Computed values

## Ga2AlAs3 in Cm, monoclinic
MACE-MPA-0 (machine-learned potential) results
bulk modulus: 72 GPa

## cubic barium zirconium oxide
PET-OMat-S (machine-learned potential) results
bulk modulus: 148 GPa

## RuFe3Sn4 in R3
PET-OMat-S (machine-learned potential) results
bulk modulus: 81 GPa

## tetragonal hafnium dioxide
AM05 results
bulk modulus: 211 GPa
observed: HfO2 (PbCl2 type, Pnma): bulk modulus 340 GPa

## PtAgCu4 in Pm, monoclinic
EAM (force field) results
bulk modulus: 105 GPa

## cubic cesium trichlorostannate
DFT-LDA results
bulk modulus: 36 GPa

## MgBe4SSe4 in Imm2, orthorhombic
DFT (PBEsol) results
bulk modulus: 74 GPa

## rock-salt tantalum(IV) carbide
DFT (PBE) results
bulk modulus: 326 GPa
observed: bulk modulus 283 GPa (rock salt, single crystal, from measured single-crystal elastic constants)